First-principles data

Formula	Space group	System	Method	Remark	Result
Ti3Hf2CN4	I4mm, tetragonal	-	rSCAN	doubtful: it includes the strain energy of another functional's geometry	E_f -1.81 eV/atom
NiZnAs	P4/nmm	neutral Ni interstitial, 24-atom cell	OFR2	-	density of electronic states g(E) within roughly 0.4 eV on either side of the Fermi level 0.466 states/eV per atom
Bi3CuO6(110) slab	P2/m, monoclinic	6.3 Å film	HSE	-	IP 5.88 eV
WAs2(010) slab	C2/m, monoclinic	9.9 Å film	LDA	-	density of electronic states g(E) within roughly 0.2 eV on either side of the Fermi level 0.454 states/eV per atom
W2NbGe2Si4	I4mm, tetragonal	-	HISS	-	density of electronic states g(E) within roughly 0.2 eV on either side of the Fermi level 0.167 states/eV per atom
LiBaBi	P63/mmc	(11-20) surface, 5.0 Å film	GGA-PBEsol	-	E_vac − E_CBM 2.27 eV
V7Si	I4/mmm	(100) surface, 10.5 Å film	BEEF-vdW	doubtful: it includes the strain energy of another functional's geometry	γ_surf 2.50 J m-2
Au5Ti3(110) slab	P4/mmm, tetragonal	7.2 Å film	HISS	doubtful	work function φ 4.30 eV
TiWB2	Amm2	neutral Ti vacancy, 28-atom cell, from the pure elements	GGA-PBEsol	-	defect formation energy 5.38 eV
ZnRhHf4	P4/mmm, tetragonal	Nb_Hf center (13-fold site), 1 in 16	r²SCAN+D3(BJ)	-	substitutional energy 0.60 eV
AlTi2HfN	Cmcm, orthorhombic	V_Hf (q = 0) center, 30-atom cell	r²SCAN	-	density of electronic states g(E) within roughly 0.4 eV on either side of the Fermi level 0.604 states/eV per atom
ZnK4Sb2(11-20) slab	R-3m, rhombohedral	8.9 Å film	HSE12	-	calculated band gap 1.03 eV